Crystal & Symmetry & Theory & Remark & Formation energy per atom [eV atom⁻¹] \\
\hline
Ba₂ZnIn & P4/mmm & PET-OMat-S (machine-learned potential) & - & -0.29 \\
CaPdAuAg & I4̄m2 & PET-MAD-S 1.6 (machine-learned potential) & - & -0.48 \\
BaCaMg₆La₄ & I4/mmm & MS0 & - & -0.09 \\
NbW₃Ni₂Al₆ & R3m & PBEsol & - & -0.33 \\
Pd10ZnAg & C2/m & MACE-MPA-0 (machine-learned potential) & - & -0.12 \\
SrBiO₃ & R3 & r²SCAN & - & -1.96 \\
TaWRu₄Rh₂ & P4/mmm & LAK & doubtful: it includes the strain energy of another functional's geometry & -0.19 \\
InGa₃As₄ & R3m & PET-OMat-S (machine-learned potential) & - & -0.29 \\
Pt₄SSe₇ & P3m1 & rVV10 & - & -0.36 \\
YTiAl₄ & F4̄3m & r²SCAN & - & -0.44 \\
Ag₄Mg₂InGa & P4/mmm & r²SCAN & - & -0.14 \\
In₂Ga₂AsSb₃ & P4̄m2 & PET-OMAD-S (machine-learned potential) & - & -0.12 \\